Simulation summary

| Formula | Space group | Case | Theory | Remark | Result |
|---|---|---|---|---|---|
| alpha-quartz silicon dioxide | P3221 | hydrogen–zirconium defect pair (H_i–Zr_Si), global-minimum configuration found for each charge state | DD-r²SCAN | not checked against measurements | relaxation volume (charge -1, Fermi level at the valence band top) 31.2 Å³; relaxation volume (charge -1, Fermi level at the conduction band bottom) 10.5 Å³; slope of the formation energy with tensile biaxial strain in the (001) plane (charge -1, Fermi level at the valence band top) -112 meV/%; slope of the formation energy with tensile strain under uniaxial stress along [100] (charge -1, Fermi level at the valence band top, minimum over orientations) -90 meV/%; slope of the formation energy with tensile strain under uniaxial stress along [100] (charge -1, Fermi level at the valence band top, maximum over orientations) -9 meV/% |
| bare Mo(110) surface | - | band of the rock of CH3 bonded to three Mo (the higher in wavenumber of 2 such; one mode per cell) at the reacting site after the step Pt(MeCp)Me3 → Pt(MeCp)Me2* + Me*, 1.1 nm² per periodic cell | rev-vdW-DF2 | such values missed their lab check in r2SCAN+rVV10; other bonds also changed, which the equation doesn't show; the product may have lower forms | harmonic wavenumber 660 cm-1 |